{"compound": "thermal ALD of Ni on Ni(111) from Ni(acac)2, then CH3CH2I, then H2", "system": "doses: 10 Pa for 2 s then 100 Pa for 10 s then 100 Pa for 10 s, with 5 s purges, acac: acetylacetonate", "method": "a mean-field microkinetic model on rev-vdW-DF2 (worse than guessing on published processes)", "remark": "this model missed its lab check; may miss an oxide, with no Hubbard U; the model has no sink for the precursor's carbon, so any that stays limits growth; self-limited growth", "net Ni growth per cycle (200 °C) [atoms/nm²]": 0.26, "net Ni growth per cycle (300 °C) [atoms/nm²]": 1.6, "net Ni growth per cycle (400 °C) [atoms/nm²]": 1.6}